Simulation summary

We ran PBEsol on Sn substituting for Bi in a sheet of GeBiSbTe4 (1 in 4) (remark: doubtful: the k-mesh, or the interpolation on it, may be too coarse) and found that its electron work function is 4.85 eV.
We ran HSE06 on the (001) surface plane of PtCu4 (space group I4/m) (film thickness 7.4 Å) (remark: doubtful: the k-mesh, or the interpolation on it, may be too coarse) and found that its electron work function is 4.64 eV.
We ran PBEsol on a film, in (001) orientation, of Pb8Te (around 10 angstroms thick, outermost lead swapped out for tin) and found that its electron work function is 4.22 eV.
When the (110) surface plane of ZrAu2Ga (space group Fm-3m) (film thickness 7.0 Å) is calculated with r2SCAN+SOC, the electron work function is 4.44 eV.
We ran PBEsol on the (110) surface of Y6AsN2S2 (space group C2/m) (15.9 Å film) and found that its electron work function is 2.77 eV.
We ran optB88-vdW on the (100) surface plane of Y2IrSi2 (space group P4/mbm) (film thickness 6.4 Å) and found that its electron work function is 3.20 eV.
When the (10-10) surface plane of Mg5Bi (space group R32) (film thickness 6.4 Å) is calculated with HSE06 (remark: doubtful), the electron work function is 3.42 eV.
When the (11-20) surface of CoPt2Pd (space group R-3m) (8.1 Å film) is calculated with WC, the electron work function is 4.83 eV.
We ran MS-B86bl on the (100) surface plane of TiPdNiAu (space group I-4m2) (film thickness 7.7 Å) and found that its electron work function is 4.35 eV.
We ran PBEsol on the (101) surface of Ti3Nb2Ru5 (space group P4/mmm) (9.0 Å film) and found that its electron work function is 4.02 eV.
We ran AM05 on the (0001) surface plane of elemental iron (space group R-3m) (film thickness 13.5 Å) and found that its electron work function is 5.07 eV. Experiment gives Fe (bcc, Im-3m) a work function of 4.7 eV (photoelectric).
We ran TASK on the (10-10) surface of ScPdGa (space group P-62m) (18.9 Å film) and found that its electron work function is 3.27 eV.